Calculated properties

- hexagonal TaVB4 (11-20) in #191, film 4.6 angstroms in thickness: DFT (r2SCAN) surface energy γ 3.03 J/m²
- tetragonal MoCr4 (100) in #87, film 6.5 angstroms in thickness: DFT (LDA) (remark: doubtful: it includes the strain energy of another functional's geometry) surface energy γ 3.57 J/m²
- rhombohedral ordered GaP0.5As0.5 in #166: DFT (r2SCAN) cell volume per atom 21.7 Å³/atom
- Pd3Te2Se2 in Cm: rev-vdW-DF2 density of states within about 0.4 eV of the Fermi energy 0.513 states/eV per atom
- tetragonal ZrVRh6 in #123, Rh(V)^0, 32-atom simulation cell: DFT (r2SCAN) average outward movement of the atoms coordinating the defect site 0.013 angstrom, largest displacement of a host atom 0.020 angstrom
- Ge2N2O in Cmc21, In substituting for Ge, 1 in 16: hybrid DFT (HSE06) computed max. energy gap near E_F 3.218 eV, computed energy separation between the highest filled and lowest empty states 0.515 eV, M_tot per cell 1 μ_B, largest on-site spin moment 0.515 μ_B
- monoclinic ordered ZnSe0.5Te0.5 (010) in #8, film 6.2 angstroms in thickness: HISS E_vac − E_VBM 6.26 eV
- monoclinic TaV2N in #12: DFT (r2SCAN) computed VBM–CBM gap 0.00 eV
- rhombohedral Cu3TaS3Te in #160, O(i)^0, 32-atom cell, chemical potentials of the pure elements: r²SCAN+D3(BJ)-ATM (remark: doubtful: it includes the strain energy of another functional's geometry) defect formation energy -0.79 eV
- PdCuAsO in P4/nmm, neutral As-on-Cu antisite, 32-atom cell: DFT-PBEsol density of states within about 0.4 eV of the Fermi energy 0.566 states/eV per atom
- trigonal MgCd2Hf3N6 in #157: SevenNet-l3i5 (machine-learned potential) B_0 167 GPa
- layered LiNbO2, Na(Nb), on 1 of 8 sublattice sites: HISS M_tot per cell 2 μ_B, largest on-site spin moment 0.296 μ_B